Simulation summary

compound & symmetry & method & volume [Å³ per atom] \\
\hline
YCuSe2 & P3m1 & r2SCAN & 23.1 \\